Computed values

orthorhombic RhNiAl$_2$ intermetallic [Pmma, No. 51] by r2SCAN meta-GGA -> atomic volume 12.6 Å³/atom
tetragonal CoIrNi$_2$Cu$_8$ intermetallic [I4/mmm, No. 139] by r²SCAN+rVV10 -> atomic volume 11.4 Å³/atom
tetragonal GeSi$_2$ [I$\bar{4}$m2, No. 119], -3% (001) biaxial strain by DFT-LDA -> atomic volume 19.9 Å³/atom
SrMgZn4 [P6/mmm] by GGA-PBEsol -> atomic volume 20.1 Å³/atom
orthorhombic MnFe$_3$Ni$_2$Ge$_2$ (manganese iron nickel germanide) [Fmmm, No. 69] by r2SCAN meta-GGA -> atomic volume 12.0 Å³/atom
cubic CaAlF$_6$ (calcium aluminum fluoride) [Fm$\bar{3}$m, No. 225], -0.75% [111] uniaxial strain by GGA-PBEsol -> atomic volume 16.4 Å³/atom
orthorhombic KNaO (potassium sodium oxide) [Cmce, No. 64] by Hartree-Fock -> atomic volume 20.0 Å³/atom
monoclinic NbAu$_4$ intermetallic [C2/m, No. 12] by r2SCAN meta-GGA -> atomic volume 17.4 Å³/atom
tetragonal HfBa$_2$S$_2$Se$_2$ [I4/mmm, No. 139], -1.2% (001) biaxial strain by rVV10+SOC -> atomic volume 28.7 Å³/atom
monoclinic Sc$_2$Sr$_2$O$_2$S$_3$ [C2/m, No. 12] by r2SCAN meta-GGA -> atomic volume 19.8 Å³/atom
CsCl-type CoSi [Pm-3m], -0.75% biaxial strain in the (001) plane by HSE06 hybrid DFT -> atomic volume 10.5 Å³/atom
rhombohedral Cd$_3$Mg$_2$Se$_3$Te$_2$ [R3m, No. 160], -2.4% [0001] uniaxial strain by HSE06 hybrid DFT -> atomic volume 30.2 Å³/atom
trigonal CaPtWO$_6$ (calcium platinum tungsten oxide) [P312, No. 149] by vdW-DF-C09 -> atomic volume 12.9 Å³/atom
hexagonal Zr$_4$AgSnC$_2$ (zirconium silver tin carbide) [P$\bar{6}$m2, No. 187] by MACE-MPA-0 (machine-learned potential) -> atomic volume 17.7 Å³/atom
InGa2AlP4 [P3m1] by r2SCAN meta-GGA -> atomic volume 21.6 Å³/atom
hexagonal PdInSn intermetallic [P6$_3$mc, No. 186] by AM05 -> atomic volume 21.8 Å³/atom